DFT results

Crystal & Symmetry & Theory & Result \\
\hline
MnSi2Ta & Immm, no. 71 & DFT (r2SCAN) & average partial charge on tantalum by Bader partitioning 1.13 e; average partial charge on manganese by Bader partitioning -0.07 e; average partial charge on silicon by Bader partitioning -0.53 e \\
Al16Pd7Ti6 & Fm-3m, no. 225 & DFT (r2SCAN) & average partial charge on titanium by Bader partitioning 1.04 e; average partial charge on palladium by Bader partitioning -3.86 e; average partial charge on aluminum by Bader partitioning 1.30 e \\
Li2MnPuSe4 & P2/m, no. 10 & DFT (r2SCAN) & average partial charge on lithium by Bader partitioning 0.90 e; average partial charge on manganese by Bader partitioning 1.21 e; average partial charge on plutonium by Bader partitioning 1.80 e; average partial charge on selenium by Bader partitioning -1.20 e \\
Cr2O8TaZr & Cmmm, no. 65 & r2SCAN+U & average partial charge on chromium by Bader partitioning 2.01 e; average partial charge on zirconium by Bader partitioning 2.70 e; average partial charge on tantalum by Bader partitioning 3.03 e; average partial charge on oxygen by Bader partitioning -1.22 e \\